Ta(CH3)3Cl surface species on a TaSi2(10-12) slab with silicon termination by r2SCAN+rVV10//rev-vdW-DF2 (remark: the same calculation in rev-vdW-DF2 missed its lab check; some starts fell apart, so it may be short-lived) → formation energy relative to Ta(s), CH4(g), HCl(g) and H2(g) 0.75 eV
interstitial F in amorphous In-Ga oxide (In:Ga = 1:2), mean over 3 sites with 2 Ga around the defect's anion, Fermi level at the conduction band minimum, against ½F2 by HSE06 hybrid DFT (remark: a learned potential made the glass; not checked against measurements) → energy of formation for charge state -1 -3.04 eV
O_i in a-In-Ga-Zn-O (In:Ga:Zn = 1:2:1), at a site where it rests at charge 0 as a peroxide ion, with O bonded to Zn at 2.04 Å, Zn at 2.04 Å, Zn at 2.05 Å, and O bonded to Ga at 2.01 Å, In at 2.20 Å, Fermi level at the conduction band minimum, against ½O2 by HISS (remark: a learned potential made the glass; not checked against measurements, and a related check on crystals missed; one site in one model; includes a lasting rearrangement of the glass) → energy of formation for charge state -2 -2.59 eV
CH2C(CH2)OH/Ir(111) by optB88-vdW//rev-vdW-DF2 (remark: the same calculation in rev-vdW-DF2 missed its lab check) → formation energy (gas-phase references: CH4, H2O, H2) 2.04 eV